Simulation summary

r2SCAN on r2SCAN+rVV10 geometries predicts that a freestanding (-111)-oriented monoclinic HfO2 (P21/c) thin film with a thickness of 6 cation layers (clean film with 2 Gd on the Hf sublattice and 1 O vacancy per cell (A = 44 Å²), Gd in the second-outermost cation layer) (remark: the same calculation in r2SCAN+rVV10 missed its lab check; includes a move of the O vacancy to the surface) has a segregation energy from the film's middle (negative if favorable) of -0.485 eV per Gd.